Simulation summary

| crystal | symmetry | system | method | remark | result |
|---|---|---|---|---|---|
| diamond cubic silicon | - | antimony-gold pair (Sb(Si)–Au(Si)), spin state with total moment 1 μB for defect charge +1 and 2 μB for defect charge 0 | DD-r2SCAN | the spin is unsure; such values missed their lab check | vertical emission energy if radiative (electron capture at charge +1) 0.77 eV; vertical photoionization energy (electron release from charge 0) 0.98 eV; vertical emission energy if radiative (hole capture at charge 0) 0.17 eV; vertical photoionization energy (hole release from charge +1) 0.38 eV |
| amorphous gallium zinc oxide with an atomic Ga:Zn ratio of 1:5 | - | O atom (bonded to 4 Zn; 3.70 Å from the defect) (the lower in shift of 2 such) at interstitial H (charge -1; as a hydroxyl; nearest metals Zn at 2.3 Å, Zn at 2.4 Å, Ga at 2.5 Å, Zn at 2.5 Å and Zn at 2.6 Å) | DFT (r2SCAN) | not checked against measurements; a learned potential made the glass; it may ionize in a larger cell; metals trap two of the electrons, and in HSE06 such forms are almost never as stable as charge +1; includes a lasting rearrangement of the glass; without the cell's charged background, about 0.2 eV higher per unit of positive charge; with the core hole its sign may differ | initial-state O 1s binding-energy shift (relative to its element's mean in the defect-free film) -0.50 eV; initial-state O 1s binding-energy shift (relative to the same atom without the defect) -0.67 eV |
| isolated Be⁰–Co⁰ atom pair | - | lowest-lying state found, measured from the free-atom dissociation limit | scalar-relativistic PBE0 | not checked against measurements | interaction energy (0.35 Å apart) 623.2 eV; interaction energy (0.4 Å apart) 441.1 eV; interaction energy (0.45 Å apart) 322.3 eV; interaction energy (0.5 Å apart) 239.7 eV; interaction energy (0.6 Å apart) 134.0 eV; interaction energy (0.7 Å apart) 74.96 eV |
| H-terminated Si0.5Ge0.5(100)-(2×1) (one H per dimer atom) | - | reaction Si-H* + SiHCl3 → Si-Cl* + SiH2Cl2, in-plane cell area 1.22 nm², pressure of the gas 10 Pa | transition-state theory on HSE06-D3(BJ)//r2SCAN+rVV10 | r2SCAN+rVV10 missed its lab check on sticking probabilities; one random arrangement of the alloy; with estimated vibrations | log10 of the net rate per site in s⁻¹, ignoring competing reactions (150 °C) -12.7; log10 of the net rate per site in s⁻¹, ignoring competing reactions (250 °C) -10.3; log10 of the net rate per site in s⁻¹, ignoring competing reactions (350 °C) -8.6; log10 of the net rate per site in s⁻¹, ignoring competing reactions (450 °C) -7.3 |
| H elimination from adsorbed cyclo[C(CH2CH3)CH2CH2CH2CH] to adsorbed cyclo[C(CH2CH3)CH2CH2CHCH] plus adsorbed H on the Si-terminated NiSi2(111) surface | - | - | harmonic transition-state theory on rev-vdW-DF2 | this method missed its lab check on barriers | log10 of the forward rate constant in s⁻¹ (200 °C) 5.0; log10 of the forward rate constant in s⁻¹ (300 °C) 6.6; log10 of the forward rate constant in s⁻¹ (400 °C) 7.8; log10 of the backward rate constant in s⁻¹ (300 °C, per site at unit coverages) 5.1; log10 of the reaction probability per collision from the gas (300 °C) -2.9 |
| the gas-phase reaction Al(iPr-amd)Cl2 → Al(CH3)Cl2 + CH3CH(CH3)NCNCH(CH3)CH3 | - | iPr-amd: N,N'-diisopropylacetamidinate | ωB97M-V//PBE0-D3(BJ) | not checked against measurements | reaction enthalpy at 298 K 286.2 kJ/mol |
| amorphous In-Ga oxide (In:Ga = 1:5) | - | Ga atom (bonded to 4 O; 3.86 Å from the defect) at an O vacancy (charge 0; the missing O was bonded to 4 Ga; nearest metals Ga at 1.3 Å, Ga at 1.6 Å, Ga at 2.3 Å, Ga at 2.3 Å and Ga at 3.4 Å) | LAK on r2SCAN geometries | such values missed their lab check; a learned potential made the glass | quadrupole coupling C_Q of ⁷¹Ga -11.2 MHz |
| amorphous indium gallium oxide with an atomic In:Ga ratio of 1:1 | - | O atom (neighbours Ga at 1.88 Å (which has 4 O), In at 2.21 Å (6 O), In at 2.22 Å (6 O), In at 2.36 Å (6 O)), defect-free, melt-quenched sample 3, broadened by 1 eV, energy scale aligned to the experimental peak of ZnO | r2SCAN with a full core hole | such values missed their lab check; a learned potential made the glass | onset of the O K-edge absorption (where the cross-section reaches 0.25 Mb) 532.54 eV; centroid of the O K-edge absorption (over 528 to 548 eV) 537.95 eV; peak energy of the O K-edge absorption (1st of 2 peaks) 534.5 eV; peak energy of the O K-edge absorption (2nd of 2 peaks) 537.1 eV |
| subsurface interstitial H under the Ru(0001) surface | - | 1.7 H atoms/nm², most stable site 2.15 to 4.3 Å deep | r2SCAN+rVV10 on rescaled rev-vdW-DF2 geometries | the same calculation in rev-vdW-DF2 missed its lab check on pure metals | absorption energy (H taken from gaseous ½ H2, negative if exothermic) 0.34 eV; energy relative to H on the surface 1.04 eV |
| gaseous CClBr | - | name: bromochloromethylene | ωB97X-D3(BJ) | - | C-Cl distance 1.696 Å; C-Br distance 1.878 Å; Br-C-Cl angle 109 degrees |
| gaseous tetraisopropoxohafnium (Hf(OiPr)4) | - | Hf atom (bonded to 4 O), free gas-phase molecule | r2SCAN on r2SCAN+rVV10 geometries | - | Bader charge of Hf (ground state) 2.56 e; Bader charge of Hf (with the core hole, counting its charge) 2.69 e |
| monocation [Pt(OH)3(H2O)3]⁺ in water solution | - | octahedral coordination, spin singlet | ωB97M-V/SMD//B3LYP-D4 with no outer waters | - | HOMO energy -10.622 eV; LUMO energy (may be a diffuse state) -0.061 eV; continuum solvation energy -363.9 kJ/mol; dipole moment (about the center of mass) 7.18 D |
| Mg+Ta co-substituted rocksalt GaN (cation-site fractions: 25% Mg, 12.5% Ta) | - | zero external stress, random alloy modelled by one Ga30Mg12Ta6N48 SQS | DFT-PBEsol | not checked against measurements | lattice constant a 4.286 Å |
| an isolated pair of neutral S and Cu atoms | - | lowest electronic state found, relative to the separate atoms | scalar-relativistic CCSD(T) | not checked against measurements | interaction energy (1.2 Å apart) 21.84 eV; interaction energy (1.3 Å apart) 12.74 eV; interaction energy (1.4 Å apart) 6.719 eV; interaction energy (1.5 Å apart) 2.784 eV; interaction energy (1.6 Å apart) 0.287 eV; interaction energy (1.8 Å apart) -2.105 eV |
| wurtzite GaN | P63mc | interstitial Ti, net spin 1 μB at charge +3 and 2 μB at charge +2 | hybrid DFT (HSE06) | one vibration describes it poorly; such barriers missed their lab check, and real ones can be far lower | Marcus capture barrier (electron capture at charge +3) 0.04 eV; Marcus capture barrier (hole capture at charge +2) 0.25 eV |
| adsorbate-free Mo(110) | - | C atom (in C8H10O2Ru; bonded to 3 H and C; one of 2 alike) of reacted tricarbonyl(2,3-dimethylbutadiene)ruthenium (split into C8H10O2Ru (on Mo) and CO (on Mo)), 0.89 nm⁻² coverage | RPBE ΔSCF on r2SCAN+rVV10 geometries | its lab check passed, but had no case like this; other products may be lower; the hole is probably overscreened in this small cell; a charge-transfer final state, so the main line may lie higher | core-level C 1s binding energy (from the Fermi level, calibrated to one measured line) 285.07 eV |
| hexagonal lanthana | P-3m1 | zinc substituting for lanthanum (Zn(La)), spin state with total moment 1 μB for defect charge 0 and 0 μB for defect charge -1 | DFT (r2SCAN) | the same atoms are lower as another defect; the host itself traps this carrier about as well; this method missed its lab check | transition level above valence band (0/-1) 0.13 eV; transition level below conduction band (0/-1) 4.09 eV |
| single N-for-Si substitution 0.5 Å deep in the Si/Ti-terminated C54-TiSi2(131) slab | - | unit cell with a < b < c | rev-vdW-DF2 | this method missed its lab check on pure metals; metastable, as a structure with a displaced host atom lies lower | substitution energy (N taken from gaseous NH3 minus 3/2 H2, Si returned to solid Si) 0.91 eV; segregation energy (from the like site 4.6 Å deep, negative if this site is favored) -1.63 eV |
| vacancy-compensated Ba-doped Pca2₁ HfO2, Ba on 9.38% of cation sites and vacancies on 4.69% of O sites | - | zero external stress, random alloy modelled by one Hf29Ba3O61 SQS | r2SCAN+rVV10 | a more distorted form of the stress-free polar phase is lower | volume per cation site 34.22 Å³; mean polar displacement of the anions from their fluorite sites 0.283 Å |
| aqueous cleavage of the Sn-O bond of Sn(CH3)(OH)2-OSn(OH)2CH3 (a cluster model of a tin-oxo resist) by HF2⁻ with NH4⁺ | - | extra explicit H2O: 3, etchant: 1 mol/L, preassociated, pathway: metal binds incoming ligand first | LC-ωPBE-D3(BJ)/SMD//B3LYP-D4 | this method missed its lab check; the metal has fewer neighbors than in many solids, so may react far more easily than its film; the metal may hold too few waters; ωB97M-V's barriers on metals are below measured ones; forms with a further bridge, which can be much lower, were left out | Gibbs energy barrier at 25 °C (largest rise from the reactants or any minimum reached first) 41.8 kJ/mol; log10 of the Eyring rate per bond in s⁻¹ (25 °C, 1 mol/L of preassociated etchant) 5.5 |
| amorphous oxide with a metal composition of In:Ga:Zn = 1:1:2 | - | Zn atom (bonded to 4 O; 2.44 Å from the defect) at interstitial H (charge -1; as a hydroxyl; nearest metals Zn at 2.4 Å, Zn at 2.4 Å, Zn at 2.5 Å, Ga at 2.8 Å and In at 3.0 Å) | DFT (r2SCAN) | not checked against measurements; a learned potential made the glass; it may ionize in a larger cell; metals trap two of the electrons, and in HSE06 such forms are almost never as stable as charge +1; without the cell's charged background, about 0.2 eV higher per unit of positive charge; with the core hole its sign may differ | initial-state Zn 1s binding-energy shift (relative to its element's mean in the defect-free film) -0.26 eV; initial-state Zn 1s binding-energy shift (relative to the same atom without the defect) 0.08 eV |
| monoclinic zirconium dioxide | P2_1/c | iron substituting for zirconium (Fe(Zr)), charge -1, spin 5/2, about C1 symmetry, nucleus: O with 1 Fe at 1.96 Å and 2 Zr at 2.03 to 2.14 Å, 1.96 Å from the atom with the most spin | PBEsol on HSE06 geometries | - | isotropic ¹⁷O hyperfine coupling a -13.2 MHz; axial ¹⁷O hyperfine coupling b (A∥ = a + 2b) -2.52 MHz; quadrupole coupling eQVzz/h of ¹⁷O -1.22 MHz; net spin on the atom (in its Voronoi cell) 0.176 electrons |
| coherent epitaxial Ti film on Al(100) | - | 3 monolayers | r2SCAN+rVV10 | - | work function 4.11 eV; shortest distance from the first layer to substrate Al 2.84 Å; magnitude of the top layer's Hirshfeld spin moment per atom 0.88 μB; top layer's d-band centre relative to the Fermi level 1.19 eV |
| Ta2O5 in the amorphous state | - | reaction Ta-O + NH3 → Ta-NH2 + H-O of one molecule with one Ta-O bond, one bond chosen as representative, 2.13 Å long, coordination 6 O at the attacked Ta and 3 Ta at the leaving O, angles to the bond at that O 98° and 147° | transition-state theory on r2SCAN+rVV10 | not checked against measurements; a learned potential made the glass; rough, as the saddle's unstable mode wasn't resolved; the attacked bond doesn't fully break; no tunnelling or back reaction | log10 of the prefactor in s⁻¹ (including the zero-point term, 25 °C) 14.0; log10 of the prefactor in s⁻¹ (including the zero-point term, 400 °C) 13.4; log10 of the prefactor in s⁻¹ (including the zero-point term, 900 °C) 13.3 |